Simulation summary

At the HSE06 level, the (110) face of Cr-Cu compound CrCu8 (space group I4/mmm) (10.8 Å thick film) (remark: doubtful: it includes the strain energy of another functional's geometry) shows a γ_surf of 1.4 J/m2.

At the r2SCAN level, the (10-10) surface of Ba2NF (space group R-3m) (8.0 Å film) shows a γ_surf of 0.7 J/m2.

At the LDA level, the (100) surface of Mg8In3 (space group C2/m) (14.4 Å film) (remark: doubtful: it includes the strain energy of another functional's geometry) shows a γ_surf of 0.8 J/m2.

According to HISS, the (100) face of Ba-Rh-Zn compound BaRh2Zn2 (space group I4/mmm) (6.7 Å thick film) (remark: doubtful: it includes the strain energy of another functional's geometry) has a γ_surf of 1.1 J/m2.

At the r2SCAN level, the (100) face of Nb-Ru-Ni-Al compound NbRuNiAl (space group I-4m2) (6.0 Å thick film) shows a γ_surf of 2.4 J/m2.

According to PBEsol, the (10-11) face of Ta-V compound Ta6V7 (space group R-3m) (12.8 Å thick film) has a γ_surf of 2.9 J/m2.

At the PBEsol level, the (111) face of nickel indium nitride Ni6In2N (space group Fm-3m) (8.7 Å thick film) shows a γ_surf of 1.4 J/m2.

According to r2SCAN+rVV10, the (110) face of Mg-Sc-Ir-Ni compound MgScIrNi (space group F-43m) (6.6 Å thick film) has a γ_surf of 1.9 J/m2.